* K2S2O7 (C2/c): DFT-r2SCAN B_0 27 GPa
* Hf4O (Fdd2): DFT-r2SCAN B_0 146 GPa
* orthorhombic BaSrCuO3 (barium strontium copper oxide) (Imm2, orthorhombic): DFT-r2SCAN B_0 98 GPa
* orthorhombic La3Ir2Si2 (lanthanum iridium silicide) (Cmcm, orthorhombic): DFT-r2SCAN B_0 97 GPa